crystal, case, method, remark, projectile kinetic energy at 0.3 fs [eV], projectile kinetic energy at 2.1 fs [eV], projectile kinetic energy at 3.8 fs [eV], projectile kinetic energy at 5.9 fs [eV], projectile kinetic energy at 6.8 fs [eV], projectile kinetic energy at 8.7 fs [eV]
bare Mo(110), "one impact of a neutral 5 eV H atom, incident along the normal, aimed at a point 0.1 Å from the highest Mo atom, on a line that passes 0.10 Å from Mo at the top and 1.47 Å from Mo 2.1 Å below the top, slab at 0 K, depths below the host's highest atom, negative above it", r2SCAN molecular dynamics, "one trajectory, not a mean; leaves out the loss to the electrons, which may be larger", 5.64, 6.82, 6.98, 0.07, 3.92, 7.02